Computed values

## α-quartz SiO2 (P3221), Hf–H defect pair (Hf_Si–H_i), charge +1, C1 symmetry, atom: the defect's H, with 1 O as neighbours
DFT-r2SCAN results
remark: further local modes may be missing
largest eigenvalue of the on-site force-constant matrix (all other atoms held fixed): 36.7 eV/Å²
intermediate principal value of the onsite force-constant tensor Φ_ii (all other atoms clamped): 4.85 eV/Å²
on-site force constant along the softest direction (all other atoms fixed): 1.54 eV/Å²
ΔZPE (H − D, harmonic approximation): 87 meV

## Ru(acac)3 on Ru(0001) precovered with 13.2 × 10¹⁴ Al atoms/cm², 1.59 nm² cell, acac: acetylacetonate
rev-vdW-DF2 results
remark: the search may have missed a lower arrangement of the layer
maximum C-C bond length within the adsorbate: 1.51 Å
maximum Ru-O bond length within the adsorbate: 2.02 Å
maximum C-O bond length within the adsorbate: 1.29 Å

## gaseous InCl2(NC4H8), name: dichloro(pyrrolidino)indium
binary-encounter-Bethe (BEB) theory on Hartree-Fock orbitals with an ωB97M-V threshold results
remark: not checked against measurements
maximum total ionisation cross section by electron impact: 21.2 Å²
peak position of the electron-impact ionization cross section: 76 eV

## ZnO (P63mc) with F on 2.08% of the O sites (8.8×10²⁰ cm⁻³), periodic array of neutral dopants, at the undoped r2SCAN lattice
DFT-r2SCAN results
remark: the same calculation in HSE06 missed its lab check
change in the electron optical mass on including SOC (rigid bands of the undoped host filled with as many electrons): 0.0 %

## amorphous InGaZnO4 with a low mass density of 5.53 g cm⁻³, O atom (bonded to 1 In and 2 Zn; 3.07 Å from the defect) at interstitial H (charge -1; as H on metal; nearest metals Zn at 1.6 Å, Zn at 2.0 Å, Zn at 2.6 Å, Ga at 3.1 Å and Ga at 3.2 Å)
LAK on r²SCAN geometries results
remark: such values missed their lab check; a learned potential made the glass; usually not the lowest form at this charge
¹⁷O QCC (C_Q): 4.55 MHz

## decomposition of surface-bound NH3 to surface-bound NH2 and hydrogen adatom on Mo(111)
harmonic transition-state theory on rev-vdW-DF2 results
remark: this method missed its lab check on barriers
log10 of the rate constant of the forward reaction in s⁻¹ at 200 °C: 5.3
log10 of the rate constant of the forward reaction in s⁻¹ at 300 °C: 6.5
log10 of the rate constant of the forward reaction in s⁻¹ at 400 °C: 7.3
log10 k_b (s⁻¹ per site, unit coverages) at 300 °C: 0.0
log10 of the reaction probability per incident gas molecule at 300 °C: -0.2

## Si dangling bond (backed by one Ge, one O and one Si) near the interface of HfO2/SiO2 on Si0.5Ge0.5(001) strained to Si, 0.6 Å inside Si0.5Ge0.5 from interface 1, the top Si0.5Ge0.5 (001) surface capped by SiO2
TASK results
remark: one site in one model; shallow levels aren't counted
charge state with the lowest formation energy at every Fermi level in the Si0.5Ge0.5 gap: 0.00 e

## (10-15)/(10-15) symmetric tilt interface with common [1-210] axis between two grains of hcp Os
RPBE results
remark: not checked against measurements
W_sep: 4.40 J/m²

## the gas-phase dissociation 1,2,4,5-C6H2F4 → C6H2F3 (SMILES Fc1[c]cc(F)c(F)c1) + F, parent molecule: 1,2,4,5-tetrafluorobenzene
r²SCAN-D4//ωB97X-D3(BJ) results
remark: not checked against measurements
ΔE_diss(0 K): 5.21 eV

## ligand dissociation step on Rh(111) (BH2OC(CF3)(CHC(CF3)(O))* → hfac* + BH2*), hfac: hexafluoroacetylacetonate
rev-vdW-DF2 results
remark: the barrier may be far too high, as the path may not begin at the reactant's lowest pose
B-O separation at the saddle point for the dissociating bond: 1.93 Å
modulus of the imaginary harmonic frequency of the transition structure on a rigid slab: 284 1/cm
net QTAIM charge on the adsorbate in the transition state: -0.91 e
zero-point vibrational energy correction to the forward reaction barrier: -0.01 eV

## Mo monomer at an A step (square microfacet) on Co(0001)
RPBE results
remark: functionals disagree on its spin
energy at the lower step edge relative to the terrace: -0.849 eV

## beta-Ga2O3 (C2/m), Mn on Ga's site, charge 0, spin 2, on the Ga site with 6 O at a mean 2.00 Å, about C1 symmetry, nucleus: Ga with 4 O at 1.83 to 1.87 Å, 3.31 Å from the atom with the most spin
r²SCAN on HSE06 geometries results
remark: the isotropic part lacks core polarization; in a test radical the isotropic part was over 25% off the all-electron value
gallium-69 contact hyperfine constant: 11.8 MHz
axial hyperfine coupling constant b of ⁶⁹Ga (with A∥ = a + 2b): 0.72 MHz